{"compound": "BaTi2O4", "space_group": "Pmma", "method": "r2SCAN+U", "largest atomic moment [μB]": 0.65, "magnetisation [T]": 0.00, "lead of parallel spins over the best other order [meV per magnetic atom]": -33.2}
{"compound": "monoclinic Y2Cr2C3", "space_group": "C2/m, no. 12", "method": "r2SCAN", "largest atomic moment [μB]": 1.60, "magnetisation [T]": 0.00, "size of the spin polarisation at Fermi level [%]": 0.00, "lead of parallel spins over the best other order [meV per magnetic atom]": -45}